First-principles data

Mn5Si3-type Si3Y5, point defect Ga_{Si}, 1 out of 12; GGA-PBEsol; substitution energy: 0.64 eV
Sn5S6Se4 in P-3m1; r2SCAN+D3(BJ); lattice constant a: 3.727 Å; lattice constant c: 30.30 Å
CN5Ti2W4 in P3m1, No. 156, point defect Va_{N} (q = 0) (site 1 of 5), 48-atom supercell, referenced to the pure elements; GGA-PBEsol; formation energy: 0.42 eV
ordered CaNi2P0.5As1.5 in C222, No. 21, point defect Sb_{As} (4-fold site), 1 out of 9; vdW-DF2; density of states within about 0.4 eV of the Fermi level: 0.661 states/eV per atom
AlCu2Pd(110) slab in F-43m, No. 216, 8.3 Å thick layer; DFT-LDA (remark: doubtful); density of states within about 0.2 eV of the Fermi level: 0.295 states/eV per atom
CGe3Si3Sn(010) slab in Amm2, No. 38, 20.6 Å thick layer; r²SCAN; work function: 4.69 eV
barium metatitanate (BaTiO3) in Amm2, No. 38, point defect Ag_{Ti}, 1 out of 8; r²SCAN; substitution energy: 11.37 eV
BaCu2Si in R-3m, No. 166, point defect Va_{Cu} (q = 0), 32-atom supercell, referenced to the pure elements; r²SCAN; formation energy: 0.59 eV
AsBa3Na3Sb2(10-10) slab in P-62m, No. 189, 21.6 Å thick layer; BEEF-vdW (remark: doubtful: it includes the strain energy of another functional's geometry); surface energy: 0.59 J/m²
GeNi5S2 in I4/mmm, No. 139, 2D sheet, 1-layer; HISS; density of states within about 0.2 eV of the Fermi level: 0.344 states/eV per atom
Ir3Ni5Si8 in Cm, No. 8, point defect Va_{Si} (q = 0) (site 5 of 6), supercell of 32 atoms; HSE; density of states within about 0.4 eV of the Fermi level: 0.204 states/eV per atom
AuBa8In2(001) slab in C2/m, No. 12, 15.1 Å thick layer; GGA-PBEsol (remark: doubtful: the cells may differ in a second way, such as a distortion that only some of them made, so their differences needn't come from the stated change); work function: 2.25 eV